[DFT-r2SCAN] SiC (P63mc), Fe on Si's site at the C core of the basal 90° Shockley partial, 4H polytype, Burgers vector 1/3⟨1-100⟩, line along ⟨11-20⟩, glide plane (0001), core structure: glide set, with the double-period reconstruction, one defect per 12.3 Å of line (remark: this method missed its lab check in Si): dislocation binding energy with the Fermi level at the middle of the band gap, positive if attractive, defect charge -1 in the bulk and 0 at the dislocation core = 0.85 eV, binding energy to the dislocation in charge state 0 (positive = attractive) = 1.31 eV, binding energy to the dislocation in charge state -1 (positive = attractive) = 0.77 eV, binding energy to the dislocation in charge state -2 (positive = attractive) = 0.93 eV
[dielectric-dependent r²SCAN hybrid on r²SCAN geometries] Ge (Fd-3m), interstitial Co at the 30° Shockley partial, Burgers vector 1/6⟨112⟩, line along ⟨110⟩, glide plane (111), core structure: glide set, with its core atoms paired along the line, one defect per 16.1 Å of line (remark: the same calculation in r2SCAN missed its lab check in Si; an electronic state is unsure): binding energy to the dislocation in charge state +1 (positive = attractive) = 0.40 eV
[dielectric-dependent r²SCAN hybrid on r²SCAN geometries] elemental silicon (Si) (Fd-3m), Cd on Si's site at the 90° Shockley partial, Burgers vector 1/6⟨112⟩, line along ⟨110⟩, glide plane (111), core structure: glide set, with the single-period reconstruction, one defect per 15.4 Å of line (remark: the same calculation in r2SCAN missed its lab check): dislocation binding energy with the Fermi level at the middle of the band gap, positive if attractive, defect charge -1 in the bulk and 0 at the dislocation core = 1.30 eV
[HSE06 on r²SCAN geometries] GaAs (F-43m), O on As's site at the As core of the perfect 60° dislocation, Burgers vector 1/2⟨110⟩, line along ⟨110⟩, glide plane (111), core structure: glide set, with a 5/7 ring and a single period, one defect per 16.0 Å of line (remark: the same calculation in r2SCAN missed its lab check in Si; the core shifts or is rebuilt, so it depends on the defects' spacing; includes the potential of a charged line, which depends on the cell): Eb to the dislocation (Eb > 0 attractive), EF − E_VBM = 0.17 eV = 1.86 eV, Eb to the dislocation (Eb > 0 attractive), EF − E_VBM = 1.08 eV = 2.06 eV